formula & space group & case & method & remark & eQV_zz/h of the ⁹³Nb nucleus [MHz] \\
\hline
monoclinic HfO$_{2}$ & No. 14 & Si$_\text{Hf}$–Nb$_\text{Hf}$, charge -2, spin 1/2, about C1 symmetry, nucleus: Nb with 7 O at 2.09 to 2.30 Å, part of the defect and with the most spin & PBEsol on HSE06 geometries & not checked against measurements; may be spin-contaminated & -37.0 \\